SevenNet-l3i5 (machine-learned potential) predicts that rhombohedral Co2Ni2RuSi10 (R3m, #160) has a shear modulus (Hill average) of 28.07 GPa, a Young's modulus (Hill average) of 79.87 GPa, an elastic constant C11 of 203.9 GPa, an elastic constant C12 of 145.4 GPa, an elastic constant C13 of 156.2 GPa and an elastic constant C33 of 229.1 GPa.